crystal, symmetry, functional, remark, result
WV₂O₈, Cm, r²SCAN, signs depend on the cell's orientation, d11 coefficient 0.8 pC/N; d12 coefficient -0.6 pC/N; d13 coefficient -1.3 pC/N; d15 coefficient -5.3 pC/N; d24 coefficient -62.7 pC/N; d26 coefficient -0.2 pC/N
Ga2Te5, Cc, r²SCAN and r²SCAN+rVV10, signs depend on the cell's orientation, ionic Pockels coefficient r33 -1.60 pm/V; ionic Pockels coefficient r13 -0.22 pm/V; ionic Pockels coefficient r51 2.08 pm/V; ionic Pockels coefficient r11 1.25 pm/V; ionic Pockels coefficient r31 0.52 pm/V; ionic Pockels coefficient r42 -0.51 pm/V
Nb12MoO33, P1, r²SCAN, signs depend on the cell's orientation, d21 coefficient 0.0 pC/N; d22 coefficient 0.0 pC/N; d23 coefficient 0.0 pC/N; d24 coefficient 0.1 pC/N; d25 coefficient -0.8 pC/N; d26 coefficient -0.5 pC/N
Ga₄Ir₄Sr₃, I4̄3m, r²SCAN, -, "unscreened plasma energy ħω_pl 2.3 eV; vF,rms 0.32 ×10⁶ m/s; spin-summed Fermi-level DOS 0.43 per eV per atom; electron-phonon interaction constant λel-ph 0.35; transport electron-phonon coupling constant 0.35; phonon energy at which the cumulative transport electron-phonon coupling reaches half its total 12 meV"